Calculated properties

Crystal & System & Method & Remark & Result \\
\hline
gas-phase reaction AlHMe2 + H2O → AlHMe(OH) + CH4 & - & transition-state theory on ωB97M(2)//PBE0-D3(BJ) & not checked against measurements; the reactants first form a complex; the barrier from the reactants' complex may be much higher & log10 of the pseudo-first-order rate constant in s⁻¹ at 100 Pa of co-reactant and 200 °C 2.9; log10 of the pseudo-first-order rate constant in s⁻¹ at 100 Pa of co-reactant and 300 °C 2.9; log10 of the pseudo-first-order rate constant in s⁻¹ at 100 Pa of co-reactant and 400 °C 2.8 \\
gas-phase reaction Sn(NEt2)4 + H2O → Sn(NEt2)3(OH) + HNEt2 & - & transition-state theory on PBE0-D3(BJ) & not checked against measurements; the barrier from the reactants' complex may be much higher & log10 of the pseudo-first-order rate constant in s⁻¹ at 100 Pa of co-reactant and 200 °C 1.6; log10 of the pseudo-first-order rate constant in s⁻¹ at 100 Pa of co-reactant and 300 °C 1.7; log10 of the pseudo-first-order rate constant in s⁻¹ at 100 Pa of co-reactant and 400 °C 1.7 \\
gas-phase reaction Ga(iPr)3 + NH3 → Ga(iPr)2(NH2) + C3H8 & - & transition-state theory on ωB97M(2)//PBE0-D3(BJ) & not checked against measurements; the barrier from the reactants' complex may be much higher & log10 of the pseudo-first-order rate constant in s⁻¹ at 100 Pa of co-reactant and 200 °C -4.8; log10 of the pseudo-first-order rate constant in s⁻¹ at 100 Pa of co-reactant and 300 °C -3.5; log10 of the pseudo-first-order rate constant in s⁻¹ at 100 Pa of co-reactant and 400 °C -2.6 \\
gas-phase reaction AsCl3 + HF → AsFCl2 + HCl & - & transition-state theory on ωB97M(2)//PBE0-D3(BJ) & not checked against measurements; the barrier from the reactants' complex may be much higher & log10 of the pseudo-first-order rate constant in s⁻¹ at 100 Pa of co-reactant and 200 °C -8.8; log10 of the pseudo-first-order rate constant in s⁻¹ at 100 Pa of co-reactant and 300 °C -6.7; log10 of the pseudo-first-order rate constant in s⁻¹ at 100 Pa of co-reactant and 400 °C -5.2 \\
the gas-phase reaction Ta(NEt2)5 + H2O → Ta(NEt2)4(OH) + HNEt2 & - & transition-state theory on PBE0-D3(BJ) & not checked against measurements; the reactants first form a complex; the barrier from the reactants' complex may be much higher & log10 of the pseudo-first-order rate constant in s⁻¹ at 100 Pa of co-reactant and 200 °C 0.8; log10 of the pseudo-first-order rate constant in s⁻¹ at 100 Pa of co-reactant and 300 °C 0.9; log10 of the pseudo-first-order rate constant in s⁻¹ at 100 Pa of co-reactant and 400 °C 1.0 \\
gas-phase reaction SiMe2Cl2 + HF → SiMeFCl2 + CH4 & - & transition-state theory on ωB97M(2)//PBE0-D3(BJ) & not checked against measurements; the barrier from the reactants' complex may be much higher & log10 of the pseudo-first-order rate constant in s⁻¹ at 100 Pa of co-reactant and 200 °C -15.2; log10 of the pseudo-first-order rate constant in s⁻¹ at 100 Pa of co-reactant and 300 °C -12.1; log10 of the pseudo-first-order rate constant in s⁻¹ at 100 Pa of co-reactant and 400 °C -9.9 \\
gas-phase reaction SiH2I2 + H2O → SiHI2(OH) + H2 & - & transition-state theory on ωB97M-V//PBE0-D3(BJ) & not checked against measurements; the barrier from the reactants' complex may be much higher & log10 of the pseudo-first-order rate constant in s⁻¹ at 100 Pa of co-reactant and 200 °C -12.4; log10 of the pseudo-first-order rate constant in s⁻¹ at 100 Pa of co-reactant and 300 °C -9.7; log10 of the pseudo-first-order rate constant in s⁻¹ at 100 Pa of co-reactant and 400 °C -7.8 \\
gas-phase reaction HfCp2Cl2 + HF → HfCpFCl2 + CpH & - & transition-state theory on ωB97M(2)//PBE0-D3(BJ) & not checked against measurements; the barrier from the reactants' complex may be much higher & log10 of the pseudo-first-order rate constant in s⁻¹ at 100 Pa of co-reactant and 200 °C -8.5; log10 of the pseudo-first-order rate constant in s⁻¹ at 100 Pa of co-reactant and 300 °C -6.6; log10 of the pseudo-first-order rate constant in s⁻¹ at 100 Pa of co-reactant and 400 °C -5.2 \\
gas-phase reaction RuF6 + NH3 → RuF5(NH2) + HF & - & transition-state theory on ωB97M(2)//PBE0-D3(BJ) & not checked against measurements; the functionals disagree widely; the reactants first form a complex; the barrier from the reactants' complex may be much higher & log10 of the pseudo-first-order rate constant in s⁻¹ at 100 Pa of co-reactant and 200 °C 2.9; log10 of the pseudo-first-order rate constant in s⁻¹ at 100 Pa of co-reactant and 300 °C 3.1; log10 of the pseudo-first-order rate constant in s⁻¹ at 100 Pa of co-reactant and 400 °C 3.2 \\
gas-phase reaction Cu(Me-amd)2 + H2O → Cu(OH)(Me-amd) + HMe-amd & Me-amd: N,N'-dimethylacetamidinato & transition-state theory on PBE0-D3(BJ) & not checked against measurements; the saddle lies below the separated products; the reactants first form a complex; the barrier from the reactants' complex may be much higher & log10 of the pseudo-first-order rate constant in s⁻¹ at 100 Pa of co-reactant and 200 °C 2.2; log10 of the pseudo-first-order rate constant in s⁻¹ at 100 Pa of co-reactant and 300 °C 2.2; log10 of the pseudo-first-order rate constant in s⁻¹ at 100 Pa of co-reactant and 400 °C 2.3 \\
the gas-phase reaction TiCp2Cl2 + H2 → TiCpHCl2 + CpH & - & transition-state theory on ωB97M-V//PBE0-D3(BJ) & not checked against measurements & log10 of the pseudo-first-order rate constant in s⁻¹ at 100 Pa of co-reactant and 200 °C -16.8; log10 of the pseudo-first-order rate constant in s⁻¹ at 100 Pa of co-reactant and 300 °C -13.1; log10 of the pseudo-first-order rate constant in s⁻¹ at 100 Pa of co-reactant and 400 °C -10.5 \\
gas-phase reaction Se(NEt2)2 + H2O → Se(NEt2)(OH) + HNEt2 & - & transition-state theory on ωB97M-V//PBE0-D3(BJ) & not checked against measurements; the barrier from the reactants' complex may be much higher & log10 of the pseudo-first-order rate constant in s⁻¹ at 100 Pa of co-reactant and 200 °C -12.0; log10 of the pseudo-first-order rate constant in s⁻¹ at 100 Pa of co-reactant and 300 °C -9.5; log10 of the pseudo-first-order rate constant in s⁻¹ at 100 Pa of co-reactant and 400 °C -7.8 \\
gas-phase reaction Cu(thd)2 + HF → CuF(thd) + Hthd & thd: 2,2,6,6-tetramethyl-3,5-heptanedionato & transition-state theory on ωB97M(2)//ωB97M-V & not checked against measurements; the saddle lies below the separated products; the barrier from the reactants' complex may be much higher & log10 of the pseudo-first-order rate constant in s⁻¹ at 100 Pa of co-reactant and 200 °C 0.9; log10 of the pseudo-first-order rate constant in s⁻¹ at 100 Pa of co-reactant and 300 °C 1.3; log10 of the pseudo-first-order rate constant in s⁻¹ at 100 Pa of co-reactant and 400 °C 1.5 \\
the gas-phase reaction TaMe5 + H2S → TaMe4(SH) + CH4 & - & transition-state theory on ωB97M(2)//PBE0-D3(BJ) & not checked against measurements; the barrier from the reactants' complex may be much higher & log10 of the pseudo-first-order rate constant in s⁻¹ at 100 Pa of co-reactant and 200 °C -1.1; log10 of the pseudo-first-order rate constant in s⁻¹ at 100 Pa of co-reactant and 300 °C -0.5; log10 of the pseudo-first-order rate constant in s⁻¹ at 100 Pa of co-reactant and 400 °C -0.1 \\
the gas-phase reaction Ru(EtCp)Me(CO)2 + H2 → RuHMe(CO)2 + EtCpH & - & transition-state theory on ωB97M(2)//PBE0-D3(BJ) & not checked against measurements; the saddle lies below the separated products; far from the other functionals; oxidative addition wasn't searched & log10 of the pseudo-first-order rate constant in s⁻¹ at 100 Pa of co-reactant and 200 °C -23.1; log10 of the pseudo-first-order rate constant in s⁻¹ at 100 Pa of co-reactant and 300 °C -18.4; log10 of the pseudo-first-order rate constant in s⁻¹ at 100 Pa of co-reactant and 400 °C -15.1 \\
gas-phase reaction Cu(dmap)2 + HF → CuF(dmap) + Hdmap & dmap: 1-dimethylamino-2-propoxo & transition-state theory on PBE0-D3(BJ) & not checked against measurements; the saddle lies below the separated products; the reactants first form a complex; the barrier from the reactants' complex may be much higher & log10 of the pseudo-first-order rate constant in s⁻¹ at 100 Pa of co-reactant and 200 °C 5.8; log10 of the pseudo-first-order rate constant in s⁻¹ at 100 Pa of co-reactant and 300 °C 6.6; log10 of the pseudo-first-order rate constant in s⁻¹ at 100 Pa of co-reactant and 400 °C 6.5 \\
gas-phase reaction Rh(Me-amd)(C2H4)2 + NH3 → Rh(NH2)(C2H4)2 + HMe-amd & Me-amd: N,N'-dimethylacetamidinato & transition-state theory on PBE0-D3(BJ) & not checked against measurements; the saddle lies below the separated products; the barrier from the reactants' complex may be much higher & log10 of the pseudo-first-order rate constant in s⁻¹ at 100 Pa of co-reactant and 200 °C -5.1; log10 of the pseudo-first-order rate constant in s⁻¹ at 100 Pa of co-reactant and 300 °C -2.7; log10 of the pseudo-first-order rate constant in s⁻¹ at 100 Pa of co-reactant and 400 °C -1.0 \\
gas-phase reaction SiI4 + HF → SiFI3 + HI & - & transition-state theory on ωB97M(2)//PBE0-D3(BJ) & not checked against measurements; the barrier from the reactants' complex may be much higher & log10 of the pseudo-first-order rate constant in s⁻¹ at 100 Pa of co-reactant and 200 °C -10.6; log10 of the pseudo-first-order rate constant in s⁻¹ at 100 Pa of co-reactant and 300 °C -8.1; log10 of the pseudo-first-order rate constant in s⁻¹ at 100 Pa of co-reactant and 400 °C -6.3 \\
gas-phase reaction In(NEtMe)3 + H2O → In(NEtMe)2(OH) + HNEtMe & - & transition-state theory on CCSD(T)//PBE0-D3(BJ) & not checked against measurements; the saddle lies below the separated products; the reactants first form a complex; the barrier from the reactants' complex may be much higher & log10 of the pseudo-first-order rate constant in s⁻¹ at 100 Pa of co-reactant and 200 °C 6.9; log10 of the pseudo-first-order rate constant in s⁻¹ at 100 Pa of co-reactant and 300 °C 6.0; log10 of the pseudo-first-order rate constant in s⁻¹ at 100 Pa of co-reactant and 400 °C 5.4 \\
gas-phase reaction SnMe(NMe2)3 + HF → SnMeF(NMe2)2 + HNMe2 & - & transition-state theory on PBE0-D3(BJ) & not checked against measurements; the reactants first form a complex; the barrier from the reactants' complex may be much higher; at the collision or kT/h limit & log10 of the pseudo-first-order rate constant in s⁻¹ at 100 Pa of co-reactant and 400 °C 6.9 \\
the gas-phase reaction TiF4 + H2 → TiHF3 + HF & - & transition-state theory on ωB97M-V//PBE0-D3(BJ) & not checked against measurements; the saddle lies below the separated products & log10 of the pseudo-first-order rate constant in s⁻¹ at 100 Pa of co-reactant and 200 °C -15.1; log10 of the pseudo-first-order rate constant in s⁻¹ at 100 Pa of co-reactant and 300 °C -11.6; log10 of the pseudo-first-order rate constant in s⁻¹ at 100 Pa of co-reactant and 400 °C -9.2 \\
gas-phase reaction SiMe3(NC4H8) + NH3 → SiMe2(NH2)(NC4H8) + CH4 & NC4H8: pyrrolidino & transition-state theory on PBE0-D3(BJ) & not checked against measurements; the barrier from the reactants' complex may be much higher & log10 of the pseudo-first-order rate constant in s⁻¹ at 100 Pa of co-reactant and 200 °C -20.1; log10 of the pseudo-first-order rate constant in s⁻¹ at 100 Pa of co-reactant and 300 °C -16.2; log10 of the pseudo-first-order rate constant in s⁻¹ at 100 Pa of co-reactant and 400 °C -13.5 \\
gas-phase reaction Ti(NMe2)4 + NH3 → Ti(NH2)(NMe2)3 + HNMe2 & - & transition-state theory on r²SCAN-D4//PBE0-D3(BJ) & not checked against measurements; the barrier from the reactants' complex may be much higher & log10 of the pseudo-first-order rate constant in s⁻¹ at 100 Pa of co-reactant and 200 °C -3.1; log10 of the pseudo-first-order rate constant in s⁻¹ at 100 Pa of co-reactant and 300 °C -2.0; log10 of the pseudo-first-order rate constant in s⁻¹ at 100 Pa of co-reactant and 400 °C -1.3 \\
the gas-phase reaction InMe2(OiPr) + NH3 → InMe(NH2)(OiPr) + CH4 & - & transition-state theory on PBE0-D3(BJ) & not checked against measurements; the barrier from the reactants' complex may be much higher & log10 of the pseudo-first-order rate constant in s⁻¹ at 100 Pa of co-reactant and 200 °C -6.8; log10 of the pseudo-first-order rate constant in s⁻¹ at 100 Pa of co-reactant and 300 °C -5.3; log10 of the pseudo-first-order rate constant in s⁻¹ at 100 Pa of co-reactant and 400 °C -4.2 \\